According to HISS, the nitrogen-on-oxygen substitutional defect in InGaZnO4 (amorphous, 3 K/ps cooling) (at an O site originally bonded to Ga at 1.85 Å, Zn at 1.97 Å, Zn at 2.14 Å, In at 2.21 Å) (remark: a learned potential made the glass; not checked against measurements, and a related check on crystals missed; one site in one model; includes a lasting rearrangement of the glass) has a trap depth Ec − Et (+/-) of 1.47 eV and a trap level Et − Ev (+/-) of 1.98 eV.